{"compound": "SnSi3C2Ge2", "space_group": "Pm", "system": "-1.6% biaxial strain in the (010) plane", "method": "SevenNet-0 (machine-learned potential)", "cell volume per atom [Å³ per atom]": 16.3}
{"compound": "Ga2S3", "space_group": "P-3m1", "system": "on the lattice of In2S3", "method": "PBE+D3(BJ)", "remark": "doubtful", "C11 [GPa]": 36.79, "C12 [GPa]": 56.91, "C13 [GPa]": -1.63, "C33 [GPa]": 1.25, "C44 [GPa]": 6.70}
{"compound": "TeBr2 (tellurium dibromide)", "space_group": "P42/mnm", "method": "HSE06", "calculated electronic band gap [eV]": 1.62}
{"compound": "Sr2NbTiO6", "space_group": "P4/mmm", "system": "-0.5% (001) biaxial strain", "method": "PBEsol", "cell volume per atom [Å³ per atom]": 12.3}
{"compound": "Co5Cu", "space_group": "P-6m2", "system": "-3% (0001) biaxial strain", "method": "LDA", "DOS near EF (about ±0.2 eV) [states/eV per atom]": 0.903, "spin polarization around the Fermi energy [%]": -57.14, "maximum site-projected spin moment [Bohr magnetons]": 1.557}
{"compound": "PtSSe", "system": "nanosheet, both in-plane lattice constants changed by -1%", "method": "LDA+SOC", "remark": "doubtful", "ionisation energy [eV]": 6.36}
{"compound": "SrCaNb2O6", "space_group": "P4/mmm", "method": "MACE-MPA-0 (machine-learned potential)", "cell volume per atom [Å³ per atom]": 13.4}
{"compound": "ScCu2GaO4", "space_group": "P312", "system": "+3% (0001) biaxial strain", "method": "PBEsol", "lattice parameter a [Å]": 5.518, "c [Å]": 11.21, "density ρ [g/cm^3]": 5.154, "average nearest-neighbor distance [Å]": 1.889, "shortest bond length from O to its first coordination sphere [Å]": 1.822, "largest O–ligand distance in the first coordination shell [Å]": 2.149}
{"compound": "K2BiNbO6", "space_group": "P4/mmm", "method": "PET-OMat-S (machine-learned potential)", "remark": "without LO-TO splitting", "ω_max(Γ) [cm⁻¹]": 654}
{"compound": "Ba3Ti2O7", "space_group": "Fmm2", "system": "+2% (001) biaxial strain", "method": "PET-MAD-S 1.6 (machine-learned potential)", "strain-induced change in total energy [meV/atom]": 8.627, "mean in-plane stress σ∥ (positive = tensile) [GPa]": 4.551}
{"compound": "LaSO", "space_group": "Cmce", "system": "+1.5% uniaxial deformation along [100]", "method": "PBEsol", "electron effective mass m* [m₀]": 0.64}
{"compound": "PbVN2", "space_group": "R-3m", "system": "under 12 GPa pressure", "method": "PBEsol", "DOS near EF (about ±0.2 eV) [states/eV per atom]": 0.396, "average band velocity magnitude at EF [10⁵ m/s]": 4.100}